crystal	symmetry	theory	remark	energy of mixing from SnSiS4 and TiSiS4 in the P-4m2 structure [meV/atom]
TiSnSi2S8	P-42m	PBE0	doubtful: it includes the strain energy of another functional's geometry	3.925